{"compound": "C2/c Pd5B2(100) on 4H SiC(11-20)", "method": "r²SCAN+rVV10", "shortest interatomic distance across the interface [angstrom]": 2.10, "interface dipole potential [eV]": -0.877}